Computed values

monoclinic KLiBiCl5 [C2/c] / r2SCAN+rVV10 / K-site Vzz 2.12 ×10²¹ V/m² / electric field gradient asymmetry η at the potassium nucleus 0.49 / magnitude of the K quadrupole coupling constant 3.09 MHz / highest K NQR frequency 1.61 MHz / Li-site Vzz 0.031 ×10²¹ V/m² / electric field gradient asymmetry η at the lithium nucleus 0.62
monoclinic GaAtCl [C2/m] / r2SCAN+rVV10 / Cl-site Vzz 17.2 ×10²¹ V/m² / electric field gradient asymmetry η at the chlorine nucleus 0.01 / magnitude of the Cl quadrupole coupling constant 34.0 MHz / highest Cl NQR frequency 17.0 MHz
tetragonal Y2CuZn3Ga4 [P-4m2] / r2SCAN / Y-site Vzz 3.92 ×10²¹ V/m² / electric field gradient asymmetry η at the yttrium nucleus 0.19 / Cu-site Vzz -1.17 ×10²¹ V/m² / electric field gradient asymmetry η at the copper nucleus 0.00 / magnitude of the Cu quadrupole coupling constant 6.24 MHz / highest Cu NQR frequency 3.12 MHz
KTl2BSe3 [P21/m] / r2SCAN+rVV10 / K-site Vzz -0.70 ×10²¹ V/m² / electric field gradient asymmetry η at the potassium nucleus 0.86 / magnitude of the K quadrupole coupling constant 1.03 MHz / highest K NQR frequency 0.574 MHz / Tl-site Vzz 9.09 ×10²¹ V/m² / electric field gradient asymmetry η at the thallium nucleus 0.78
Sc2VO5 [Pna21] / r2SCAN+U / V-site Vzz 5.44 ×10²¹ V/m² / electric field gradient asymmetry η at the vanadium nucleus 0.18 / magnitude of the V quadrupole coupling constant 6.84 MHz / highest V NQR frequency 1.46 MHz
orthorhombic MgAu2Zn3 [Immm] / r2SCAN / Mg-site Vzz 1.43 ×10²¹ V/m² / electric field gradient asymmetry η at the magnesium nucleus 0.29 / magnitude of the Mg quadrupole coupling constant 6.86 MHz / highest Mg NQR frequency 2.03 MHz
trigonal LaMgPt2P2 [P-3m1] / r2SCAN / La-site Vzz -0.62 ×10²¹ V/m² / electric field gradient asymmetry η at the lanthanum nucleus 0.00 / magnitude of the La quadrupole coupling constant 3.08 MHz / highest La NQR frequency 0.661 MHz / Mg-site Vzz 0.09 ×10²¹ V/m² / electric field gradient asymmetry η at the magnesium nucleus 0.00
SrAcCrO4 [I4mm] / r2SCAN+U / Sr-site Vzz -2.93 ×10²¹ V/m² / electric field gradient asymmetry η at the strontium nucleus 0.00 / magnitude of the Sr quadrupole coupling constant 21.6 MHz / highest Sr NQR frequency 3.60 MHz / Cr-site Vzz 2.86 ×10²¹ V/m² / electric field gradient asymmetry η at the chromium nucleus 0.00